Crystal & Space group & System & Theory & Remark & Result & lab value \\
\hline
CoNi3Ge4 & R3 & - & AM05 & - & density of states at the Fermi level 0.588 states/eV per atom & - \\
CdCo3O4 & Pm, no. 6 & - & PBEsol & not the ground state & density of states at the Fermi level 0.757 states/eV per atom; degree of spin polarisation around EF -71.66 %; largest single-site spin moment (m_max) 2.509 μ_B & - \\
TaZn2 & Fd-3m, no. 227 & - & LDA (VWN) & - & density of states at the Fermi level 0.387 states/eV per atom & - \\
Mn2GaAlGe2 & P4mm & -0.8% biaxial strain in the (110) plane & PBEsol & - & density of states at the Fermi level 0.669 states/eV per atom; degree of spin polarisation around EF -71.20 %; largest single-site spin moment (m_max) 1.681 μ_B; energy difference ΔE with respect to the unstrained lattice 1.923 meV per atom; half-trace of the in-plane stress tensor (compression negative) -2.364 GPa & - \\
Y2MnCoPb2 & P-4m2 & - & PBE & - & density of states at the Fermi level 0.703 states/eV per atom; degree of spin polarisation around EF 25.20 %; largest single-site spin moment (m_max) 3.393 μ_B & - \\
Pb2NbZrO6 & P4/mmm, no. 123 & - & PBE & - & density of states at the Fermi level 0.392 states/eV per atom & - \\
Zr2Nb3C2N3 & Cm, no. 8 & uniaxial strain ε = +4.5% along [100] & PBE & - & density of states at the Fermi level 0.391 states/eV per atom & - \\
Tl5Ga3 & C2/m, no. 12 & - & rSCAN & - & density of states at the Fermi level 0.477 states/eV per atom & - \\
Pt2GeSi & Pmn21 & - & PBEsol & - & density of states at the Fermi level 0.224 states/eV per atom & - \\
VNiCu & Imm2, no. 44 & uniaxial [001] strain of +3%, laterally clamped & r²SCAN & - & density of states at the Fermi level 0.631 states/eV per atom; mean carrier speed at the Fermi energy 3.703 10⁵ m/s & - \\
TiNbSe4 & Cmmm & - & rev-vdW-DF2 & - & density of states at the Fermi level 0.520 states/eV per atom & - \\
C15 TiCo2 & Fd-3m & -1.5% uniaxial strain along [001] & PBE & - & density of states at the Fermi level 1.513 states/eV per atom; energy difference ΔE with respect to the unstrained lattice 1.994 meV per atom; uniaxial stress σ (positive in tension) -3.544 GPa & - \\
SrZrC4 & C2/m, no. 12 & - & r²SCAN & - & density of states at the Fermi level 0.246 states/eV per atom & - \\
ordered GaP0.5Sb0.5 & R-3m, no. 166 & lattice parameters set to In2PSb values & LDA & doubtful & density of states at the Fermi level 0.548 states/eV per atom; mean carrier speed at the Fermi energy 9.731 10⁵ m/s & - \\
monoclinic NbTe2 & C2/m, no. 12 & - & LDA & - & density of states at the Fermi level 0.418 states/eV per atom & - \\
CoRuSi2Ge2 & R-3m & - & PBE & - & density of states at the Fermi level 0.298 states/eV per atom & - \\
VReTe4 & P-6m2, no. 187 & at a pressure of 3 GPa & PBE & doubtful & density of states at the Fermi level 0.668 states/eV per atom & - \\
AgInS2 & P3m1 & - & PBEsol & - & density of states at the Fermi level 0.211 states/eV per atom; mean carrier speed at the Fermi energy 2.188 10⁵ m/s & - \\
HfN & P63/mmc, no. 194 & - & PBE & - & density of states at the Fermi level 0.284 states/eV per atom & - \\
NbCo2 & Fd-3m, no. 227 & - & PBE & - & density of states at the Fermi level 1.491 states/eV per atom & - \\
ordered Zr0.5Hf0.5Cu & Pmma, no. 51 & lattice parameters set to ZrTiCu2 values & PBE & - & density of states at the Fermi level 0.847 states/eV per atom & - \\
3R-NbS2 & - & - & rev-vdW-DF2 & - & density of states at the Fermi level 0.910 states/eV per atom; mean carrier speed at the Fermi energy 2.585 10⁵ m/s & - \\
NiZnSn2 & P-3m1 & -3% biaxial strain in the (0001) plane & r²SCAN & - & density of states at the Fermi level 0.380 states/eV per atom; mean carrier speed at the Fermi energy 9.052 10⁵ m/s; half-trace of the in-plane stress tensor (compression negative) -5.694 GPa & - \\
rock-salt CdTe & Fm-3m, no. 225 & -0.5% isotropic strain within the (001) plane & r²SCAN & doubtful & density of states at the Fermi level 0.401 states/eV per atom & - \\
FeNi3B4 & Pm, no. 6 & +1.8% shear deformation between [010] and [001] & PBE & - & density of states at the Fermi level 0.405 states/eV per atom; degree of spin polarisation around EF -11.20 %; largest single-site spin moment (m_max) 0.920 μ_B & - \\
Li2PdIn & F-43m, no. 216 & - & PBE & - & density of states at the Fermi level 0.384 states/eV per atom; mean carrier speed at the Fermi energy 8.695 10⁵ m/s & - \\
CoPt2Si6 & Immm, no. 71 & - & PBEsol & - & density of states at the Fermi level 0.155 states/eV per atom & - \\
BaAu5 & P6/mmm & - & LDA & - & density of states at the Fermi level 0.442 states/eV per atom & - \\
fluorite-type CoSi2 & Fm-3m & - & LDA & - & density of states at the Fermi level 0.333 states/eV per atom; mean carrier speed at the Fermi energy 7.707 10⁵ m/s; shear modulus (VRH average) 75.57 GPa; VRH Young's modulus 201.8 GPa; elastic constant C11 274.3 GPa; elastic constant C12 169.0 GPa & Young's modulus = 160 GPa, C11 = 225 GPa (single crystal, 298 K, ultrasonic), C12 = 138 GPa (single crystal, 298 K, ultrasonic) \\
Au2ZnSnTe4 & I-42m, no. 121 & +1.12% shear deformation between [110] and [001] & PBEsol & - & density of states at the Fermi level 0.205 states/eV per atom; energy difference ΔE with respect to the unstrained lattice 0.262 meV per atom; shear stress component 0.247 GPa & - \\
BaSnO2Se & P4/mmm, no. 123 & lattice parameters set to BaSnO2S values & PBE+D3(BJ) & - & density of states at the Fermi level 0.125 states/eV per atom & - \\
TaWCN & P3m1, no. 156 & - & optB86b-vdW & - & density of states at the Fermi level 0.190 states/eV per atom & - \\